DFT results

When monoclinic ordered Hf0.75Zr1.25Al (space group Cm, No. 8) is calculated with DFT (PBEsol), the density of states within about 0.4 eV of the Fermi level is 0.797 states/eV per atom, the shear modulus (Hill average) is 58.86 GPa, the Young's modulus (Hill average) is 148.7 GPa, the highest zone-centre vibration of the computed cell is 332.6 cm⁻¹, the energy of mixing from Zr2Al and Hf2Al in the P-62m structure is 3.595 meV/atom and the Poisson's ratio (Hill average) is 0.264.
We ran DFT (PBEsol) on hexagonal Ge1 Hf2 N1 (space group P63/mmc, No. 194) and found that its lowest optical phonon at the zone centre (negative if imaginary) is 63.49 cm⁻¹.